Computed values

SnGe4STe2Se2 [Pm]
functional: DFT (r2SCAN)
remark: doubtful: it includes the strain energy of another functional's geometry
ΔH_mix relative to SnGe4SSe4 (R3m) and SnGe4STe4 (R3m): 8.242 meV per atom

Sn2Ge8S2TeSe7 [Pm, monoclinic]
functional: DFT (r2SCAN)
remark: doubtful: it includes the strain energy of another functional's geometry
ΔH_mix relative to SnGe4SSe4 (R3m) and SnGe4STe4 (R3m): 4.608 meV per atom

Sn2Ge8S2Te7Se [Pm, monoclinic]
functional: DFT (PBEsol)
ΔH_mix relative to SnGe4SSe4 (R3m) and SnGe4STe4 (R3m): 4.620 meV per atom